crystal  symmetry  method  result
YLu3Zr2P6  Amm2  r2SCAN meta-GGA  near-Fermi-level density of states (DOS, window half-width ≈ 0.4 eV) 0.254 states/eV per atom; max. Γ phonon freq. (computed cell) 344.2 1/cm; mixing enthalpy with respect to I4/mmm Y2ZrP3 and I4/mmm Lu2ZrP3 3.690 meV atom⁻¹
tetragonal Ba3STe2  No. 139  r2SCAN meta-GGA  atomic volume 40.5 A^3/atom
triclinic Zn4SeS3Cl4  No. 1  HSE06 hybrid DFT  calculated bandgap energy 3.24 eV
tetragonal TiAgGa  No. 129  r2SCAN+SOC  atomic volume 16.4 A^3/atom